As substituting for Si at the Σ19 (331)[1-10] symmetric tilt grain boundary in diamond-cubic Si, substituting on the most compressed Si site, charge +1, one solute atom per 0.97 nm² by r2SCAN (remark: not checked against measurements; no finite-size charge correction) => solute binding energy relative to a substitutional site in bulk Si, negative if bound -0.15 eV